Calculated properties

Rh(W) in WSi2 (I4/mmm) was studied in optB86b-vdW on r2SCAN geometries (remark: not checked against measurements; may not be converged with the cell's size), where its solution energy (against bulk Rh and bulk W) equals 0.80 eV.